Simulation summary

| crystal | case | functional | remark | result |
|---|---|---|---|---|
| Si in place of one Ti atom 1.3 Å below the Si-terminated C49-TiSi2(021) surface | axes a < c < b, Si relaxes off the site | rev-vdW-DF2 | this method missed its lab check on pure metals; the real surface would probably be partly covered by its own adatoms | formation energy of substitutional Si on the Ti site (referenced to the elemental solids) 2.90 eV |
| HfO2 with the monoclinic P21/c structure and dual cation substitution by Al (6.25%) and Nb (6.25%) | epitaxially strained to the (001) plane of the polar phase at 0% biaxial strain, in its own lowest-energy orientation, single Hf28Al2Nb2O64 SQS | r²SCAN+rVV10 | not checked against measurements | tr(ε^S)/3 (static, relative) 18.7; out-of-plane static permittivity at fixed strain, long axis along the film normal and twofold axis in plane 15.5; average high-frequency dielectric constant ε∞ 4.67; lowest principal static κ at fixed strain 15.3; intermediate principal clamped static permittivity ε^S 20.3; largest principal static dielectric constant at fixed strain 20.5 |